Calculated properties

crystal & symmetry & system & theory & remark & result & expt. \\
\hline
hafnium zirconium nitride HfZr3N4 & No. 12 & +1.5% uniaxial strain along [100] & HSE06 & - & calculated band-gap energy 0.00 eV & - \\
rhenium iron germanide ReFeGe & No. 194 & - & LDA & - & magnetization M 0.63 μB per atom & - \\
HLaS & No. 187 & - & LDA & - & harmonic average of the effective mass of holes over crystal directions 0.396 mₑ & - \\
AsB6NP4 & No. 156 & - & PBEsol & - & bulk modulus K 175 GPa & - \\
NiAgSn2 & P21/m & -1.5% uniaxial strain along [010] & PBEsol & - & d_max from Sn to its first coordination shell 3.401 Å; mean transverse strain ε_trans 0.812 % & - \\
Cs2Rb2HgSb2 & R-3m & - & PBEsol+D3 & - & harmonic average of the effective mass of holes over crystal directions 1.174 mₑ & - \\
manganese ruthenium bromide MnRuBr6 & No. 12 & - & LDA & doubtful: it includes the strain energy of another functional's geometry & formation enthalpy -0.73 eV per atom & - \\
scheelite-type CaO4W & - & +3% biaxial strain in the (100) plane, other dimensions held & PBEsol & - & electron effective mass m* 2.98 mₑ & - \\
Hg3ZnS2Se2 & P3m1 & -0.5% uniaxial strain along [1-100] & Stillinger-Weber (force field) & - & strain energy 0.133 meV atom⁻¹; σ_uniaxial (tensile > 0) -0.331 GPa & - \\
manganese boride Mn3B4 & No. 71 & +2% biaxial strain in the (010) plane & rMS-RPBEl & - & calculated band-gap energy 0.00 eV & unstrained Mn3B4 (Immm): band gap = 0 eV (metallic, no gap) \\
S2Se4Sn2Zr & No. 8 & - & r²SCAN+rVV10 & - & calculated band-gap energy 0.59 eV & - \\
W-Co-Ni compound WCo2Ni & No. 123 & +2.4% uniaxial strain along [001] & PBEsol & - & mean magnitude of the group velocity on the Fermi surface 2.395 10⁵ m/s; strain energy 5.588 meV atom⁻¹; σ_uniaxial (tensile > 0) 6.653 GPa & - \\
scandium aluminum gallium nitride Sc5AlGaN7 & No. 160 & -1% biaxial strain in the (0001) plane & MACE-MPA-0 (machine-learned potential) & - & strain energy 3.477 meV atom⁻¹; mean in-plane stress σ_∥ (positive = tensile) -5.270 GPa & - \\
Sc2SiSe & R-3m & - & r2SCAN & - & density of electronic states g(E) within roughly 0.2 eV on either side of the Fermi level 0.182 states/eV per atom; mean magnitude of the group velocity on the Fermi surface 5.529 10⁵ m/s & - \\
ZrPt4S7Se3 & P3m1 & +1.6% biaxial strain in the (0001) plane, other dimensions held & HSE06 & - & calculated E_g (direct) 1.159 eV & - \\
Cd-Al compound Cd2Al & No. 71 & on the lattice of Ag2Al & r2SCAN & doubtful: a control may not isolate what it is meant to, or may not be quite as described & density of electronic states g(E) within roughly 0.4 eV on either side of the Fermi level 0.365 states/eV per atom & - \\
Hf5WZn2 & I4/mmm & - & HSE06 & - & calculated band-gap energy 0.00 eV & - \\
cobalt copper phosphide Co5CuP & No. 123 & - & SevenNet-l3i5 (machine-learned potential) & - & C44 99.28 GPa; Hill-averaged Poisson ratio 0.288; longitudinal wave velocity of the polycrystalline aggregate 5.563 km s⁻¹; isotropic aggregate V_S 3.035 km s⁻¹; θ_D^el 448.4 K & - \\
indium aluminum selenide InAlSe2 & No. 166 & - & WC & - & density of electronic states g(E) within roughly 0.2 eV on either side of the Fermi level 0.103 states/eV per atom & - \\
H8Mn3O12P2 & No. 14 & - & r²SCAN+rVV10 & not the ground state & calculated band-gap energy 2.88 eV & - \\
zirconium titanium selenide ZrTi2Se6 & No. 12 & +2% biaxial strain in the (001) plane & rev-vdW-DF2 & - & density of electronic states g(E) within roughly 0.2 eV on either side of the Fermi level 0.225 states/eV per atom; strain energy 3.146 meV atom⁻¹; mean in-plane stress σ_∥ (positive = tensile) 1.093 GPa & - \\
Hf-Co-Ni compound Hf2Co3Ni4 & No. 12 & -2.4% biaxial strain in the (010) plane & PBEsol & - & magnetization M 0.29 μB per atom & - \\
GaS & R-3m & +2% biaxial strain in the (10-10) plane & rev-vdW-DF2 & - & harmonic average of the effective mass of holes over crystal directions 0.419 mₑ; strain energy 3.298 meV atom⁻¹; mean in-plane stress σ_∥ (positive = tensile) 1.337 GPa & - \\
C7H3F2N & P21/m & - & HSE06+D3 & doubtful & harmonic average of the effective mass of holes over crystal directions 3.207 mₑ & - \\